Simulation summary

[DFT-HSE06] LiMg4CrF12 (P21212): calculated energy gap = 6.01 eV
[DFT-r2SCAN] hexagonal thorium aluminum carbide (Th2AlC) (P6_3/mmc): formation energy = -0.23 eV per atom
[r2SCAN+U] TlVO3 (Pbcm): V/N = 16.7 Å³/atom
[r2SCAN+rVV10] triclinic barium gallium selenide (Ba3GaSe5) (P-1): bulk modulus B_0 = 34 GPa
[DFT-r2SCAN] cubic palladium mercury boride (Pd6Hg2B) (Fm-3m): net magnetic moment μ = 0.00 Bohr magnetons per atom
[r2SCAN+rVV10, against HSE06's band edges] trigonal magnesium palladium hafnium bromide (Mg6PdHf5Br36) (P321), Mg-site Li: acceptor ionisation energy (E_A − E_V) = 1.36 eV, depth of the deepest CTL from the closest band edge = 0.85 eV
[r2SCAN+rVV10] monoclinic potassium sulfide (KS9) (C2) (remark: with most of the surface rearranged): elongation of the Wulff shape = 1.01
[DFT-HSE06] Zn3BeSe4 (I-42m): calculated minimum direct energy gap = 3.04 eV, calculated E_g (with SOC) = 2.90 eV
[HSE06+D3] rhombohedral Rb1 S1 Se1 Y1 (R3m): V/N = 27.4 Å³/atom
[r2SCAN+rVV10] monoclinic Ag1 Cs1 Po3 Th1 (P2_1/m): calculated energy gap = 0.94 eV
[r2SCAN+rVV10] half-Heusler ZrIrSb(111) surface (remark: may be polar): γ_surf = 2.02 J/m2
[DFT-r2SCAN] SmBS3 (Pna21), (100) surface (remark: 4f levels left out): VBM depth below vacuum = 5.83 eV
[DFT-r2SCAN] tetragonal Ag1 Hf1 S2 Sc1 Se2(110) surface (P4_122): VBM depth below vacuum = 5.74 eV
[r2SCAN, with a core hole] zinc-blende InP (F-43m), element: P: site-averaged phosphorus 2p3/2 XPS binding energy calculated with a core hole = 127.63 eV, site-to-site spread in P 2p3/2 binding energy (max − min) = 0.00 eV
[DFT-r2SCAN] La2ON (P4/mmm), (110) surface: γ_surf = 0.82 J/m2
[DFT-r2SCAN] tetragonal S2 Si1(301) surface (I-42d) (remark: may be polar): γ_surf = 0.32 J/m2
[DFT-r2SCAN] cubic calcium gold oxide (Ca2Au2O7) (Fd-3m): V/N = 12.4 Å³/atom
[DFT-HSE06] Tm2GeO5 (Pnma): calculated density = 8.15 g/cm³, signed distance to the hull of all other phases (positive above) = 5 meV atom⁻¹
[HSE06+D3] rhombohedral Bi2 S2 Se1 (R-3m): calculated energy gap = 1.41 eV
[DFT-r2SCAN] MnN (F-43m): shear modulus G = 38 GPa, tensile modulus = 106 GPa
[DFT-r2SCAN] monoclinic lithium thorium hafnium telluride (Li8Th3HfTe12) (C2): calculated density = 5.86 g/cm³, signed distance to the hull of all other phases (positive above) = 8 meV atom⁻¹, cohesive energy = 3.92 eV per atom
[r2SCAN+rVV10] TlScTe2 (R-3m), (0001) surface: VBM depth below vacuum = 3.57 eV
[DFT-r2SCAN] monoclinic niobium molybdenum oxide (Nb2MoO8) (Cm): shear modulus G = 58 GPa, tensile modulus = 152 GPa
[DFT-r2SCAN] triclinic CaNi35Zn44 intermetallic (P-1), (001) face: ΔE_O* (r2SCAN) = -0.83 eV, ΔE_C* (r2SCAN) = 2.68 eV, carbon adsorption energy minus oxygen adsorption energy with the r2SCAN meta-GGA functional = 3.50 eV